{"formula": "tantalum nickel silicide (TaNiSi)", "sg": "F-43m", "xc": "GGA-PBEsol", "density of states within about 0.2 eV of the Fermi level [states/eV per atom]": 0.702, "mean Fermi velocity [10⁵ m/s]": 3.946}
{"formula": "In2AlN2As", "sg": "P3m1", "xc": "GGA-PBEsol", "density of states within about 0.2 eV of the Fermi level [states/eV per atom]": 0.214}
{"formula": "ordered Cd0.5Hg0.5", "sg": "P-6m2", "xc": "rSCAN", "density of states within about 0.2 eV of the Fermi level [states/eV per atom]": 0.304, "mean Fermi velocity [10⁵ m/s]": 12.74}
{"formula": "bismuth ruthenium vanadium oxide (BiRuV2O6)", "sg": "R3", "xc": "revTPSS", "remark": "not the ground state", "density of states within about 0.2 eV of the Fermi level [states/eV per atom]": 0.765, "spin polarisation near the Fermi level [%]": -2.41, "largest spin moment on one atom [μB]": 1.415}
{"formula": "Ti2HfCN2", "sg": "P3m1", "case": "-1.5% biaxial strain in the (11-20) plane", "xc": "GGA-PBEsol", "density of states within about 0.2 eV of the Fermi level [states/eV per atom]": 0.341, "energy relative to the unstrained cell [meV/atom]": 9.096, "mean in-plane stress, positive in tension [GPa]": -9.434}
{"formula": "lanthanum ruthenium aluminum oxide (La2RuAlO6)", "sg": "R-3", "xc": "GGA-PBE", "density of states within about 0.2 eV of the Fermi level [states/eV per atom]": 0.471, "spin polarisation near the Fermi level [%]": -92.68, "largest spin moment on one atom [μB]": 0.738}
{"formula": "ZrMoN2", "sg": "P-6m2", "case": "+2% biaxial strain in the (0001) plane", "xc": "LDA", "density of states within about 0.2 eV of the Fermi level [states/eV per atom]": 0.278, "mean Fermi velocity [10⁵ m/s]": 2.359}
{"formula": "intermetallic Au3In4Sn2", "sg": "P-3m1", "xc": "LDA", "density of states within about 0.2 eV of the Fermi level [states/eV per atom]": 0.363}
{"formula": "lead bismuth niobium oxide (Pb2BiNbO6)", "sg": "P4/mmm", "xc": "LAK", "density of states within about 0.2 eV of the Fermi level [states/eV per atom]": 0.176}
{"formula": "intermetallic CuSn", "sg": "P6/mmm", "case": "+2.4% biaxial strain in the (0001) plane", "xc": "LDA", "density of states within about 0.2 eV of the Fermi level [states/eV per atom]": 0.374, "energy relative to the unstrained cell [meV/atom]": 7.775, "mean in-plane stress, positive in tension [GPa]": 2.582}
{"formula": "intermetallic Ti2TaWRu4", "sg": "P4/mmm", "xc": "PW91", "density of states within about 0.2 eV of the Fermi level [states/eV per atom]": 1.250}
{"formula": "In", "sg": "Fm-3m", "xc": "GGA-PBEsol", "density of states within about 0.2 eV of the Fermi level [states/eV per atom]": 0.437, "mean Fermi velocity [10⁵ m/s]": 14.90}
{"formula": "intermetallic MgPd3", "sg": "Cmmm", "case": "-3.6% uniaxial strain along [001]", "xc": "GGA-PBE", "remark": "doubtful: the average over energy may be far from the value at the Fermi level itself, and can even change the other way", "density of states within about 0.2 eV of the Fermi level [states/eV per atom]": 0.738, "mean Fermi velocity [10⁵ m/s]": 4.039}
{"formula": "magnesium cadmium tin oxide (MgCd2SnO4)", "sg": "P3m1", "xc": "LDA", "density of states within about 0.2 eV of the Fermi level [states/eV per atom]": 0.073}
{"formula": "AgMnO2", "sg": "Cmcm", "case": "+2% biaxial strain in the (001) plane", "xc": "GGA-PBEsol", "remark": "doubtful", "density of states within about 0.2 eV of the Fermi level [states/eV per atom]": 0.152, "spin polarisation near the Fermi level [%]": 79.96}
{"formula": "B2 NiAl", "xc": "GGA-PBEsol", "density of states within about 0.2 eV of the Fermi level [states/eV per atom]": 0.411, "mean Fermi velocity [10⁵ m/s]": 7.405}
{"formula": "intermetallic MnFeCo", "sg": "I4mm", "case": "-3% uniaxial strain along [110], other dimensions held", "xc": "vdW-DF-cx", "remark": "doubtful", "density of states within about 0.2 eV of the Fermi level [states/eV per atom]": 1.368, "mean Fermi velocity [10⁵ m/s]": 2.829, "spin polarisation near the Fermi level [%]": -17.91, "largest spin moment on one atom [μB]": 1.256, "energy relative to the unstrained cell [meV/atom]": 10.62, "uniaxial stress, positive in tension [GPa]": -12.25}
{"formula": "TaNbCN", "sg": "P4/mmm", "xc": "GGA-PBE", "density of states within about 0.2 eV of the Fermi level [states/eV per atom]": 0.412, "mean Fermi velocity [10⁵ m/s]": 8.167}
{"formula": "indium gallium copper oxide (InGaCuO4)", "sg": "R3m", "case": "+1.5% uniaxial strain along [11-20], other dimensions held", "xc": "GGA-PBE", "density of states within about 0.2 eV of the Fermi level [states/eV per atom]": 0.278, "spin polarisation near the Fermi level [%]": -89.63, "largest spin moment on one atom [μB]": 0.615, "energy relative to the unstrained cell [meV/atom]": 1.287, "uniaxial stress, positive in tension [GPa]": 2.766}
{"formula": "CaRuO2Te", "sg": "P4/mmm", "xc": "GGA-PBEsol", "density of states within about 0.2 eV of the Fermi level [states/eV per atom]": 0.634}
{"formula": "intermetallic LaPb3", "sg": "Pm-3m", "case": "on the lattice of LaIn3", "xc": "GGA-PBE", "remark": "doubtful", "density of states within about 0.2 eV of the Fermi level [states/eV per atom]": 0.595, "mean Fermi velocity [10⁵ m/s]": 5.543}
{"formula": "alpha-Ta", "case": "at 20 GPa", "xc": "GGA-PBEsol", "density of states within about 0.2 eV of the Fermi level [states/eV per atom]": 1.234, "mean Fermi velocity [10⁵ m/s]": 6.552, "Drude plasma energy (mean over directions) [eV]": 9.664, "resistivity times mean free path, ρλ (mean over directions) [10⁻¹⁶ Ω m²]": 3.917, "measured": "Ta (Im-3m) at ambient pressure: plasma energy = 6.2 eV"}
{"formula": "Li2AgIn", "sg": "F-43m", "xc": "GGA-PBE", "density of states within about 0.2 eV of the Fermi level [states/eV per atom]": 0.330, "mean Fermi velocity [10⁵ m/s]": 10.17}
{"formula": "TiCuAl2", "sg": "Imm2", "case": "+1.5% uniaxial strain along [010]", "xc": "GGA-PBE", "density of states within about 0.2 eV of the Fermi level [states/eV per atom]": 0.871, "mean Fermi velocity [10⁵ m/s]": 3.346, "energy relative to the unstrained cell [meV/atom]": 1.796}